r²SCAN+rVV10, against HSE06's band edges predicts that Te_I in Ge3I4Br2 (space group Fdd2) has a defect donor level below the conduction band edge of 2.39 eV, an E_A − E_V of the dopant of 0.55 eV and a depth of the defect's deepest level from the nearer band edge of 0.55 eV.

r²SCAN, against HSE06's band edges predicts that H_i in tetragonal barium tungstate has a defect donor level below the conduction band edge of 2.19 eV, an E_A − E_V of 4.13 eV, a depth of the defect's deepest level from the nearer band edge of 2.19 eV and a formation energy of interstitial H⁺ with the Fermi level at the valence band maximum (H2 gas reference) of -1.94 eV.